Computed values

FeSe (iron selenide), sheet, ε$_{biax}$ = -1.6% in plane
functional: PBE
remark: doubtful
workfunction: 4.29 eV

VCl$_3$ (vanadium(III) chloride), sheet
functional: LDA+U
remark: not the ground state; doubtful: the run may have ended in a false, metastable or unconverged electronic or spin state
workfunction: 6.54 eV

VSnS$_4$, sheet
functional: r2SCAN
workfunction: 6.40 eV

FeGa$_2$S$_4$ (iron thiogallate), sheet, ε$_{biax}$ = +0.75% in plane
functional: PBE
workfunction: 4.18 eV

HfVSe$_2$Te$_2$, sheet, +2% uniaxial strain along the shortest lattice vector, other dimensions fixed
functional: PBEsol
remark: doubtful
workfunction: 5.26 eV

WNbSTe$_3$, sheet
functional: PBEsol
remark: doubtful
workfunction: 4.84 eV

MoReSe$_4$, sheet, ε$_{biax}$ = -0.5% in plane
functional: LDA
workfunction: 4.50 eV

TaSe2, sheet
functional: r2SCAN
workfunction: 4.74 eV

LiTa2S4, sheet
functional: PBEsol
workfunction: 5.75 eV

TiSnS$_2$Se$_2$, sheet
functional: BLYP
workfunction: 5.66 eV

VSe$_2$ (vanadium diselenide), sheet
functional: r2SCAN
remark: doubtful
workfunction: 5.34 eV

VWTe$_4$, sheet
functional: WC
workfunction: 4.89 eV